Calculated properties

The etch step (*Ge)(*GeH)2GeH + H2O(g) + H2O(g) → (*Ge)(*GeH)GeH(OH) + *GeH2 + H2O(g) (H2O breaking the Ge-Ge chain bond, with a second H2O as the proton's relay) on slab of Ge(110) whose top-layer atoms are each capped with one H (1.36 nm² surface cell) was studied in r2SCAN+rVV10, where its bond length d_Ge–O in the product for the bond formed in the reaction equals 1.80 angstrom and its bond length d_Ge–H in the product for the bond formed in the reaction equals 1.53 angstrom.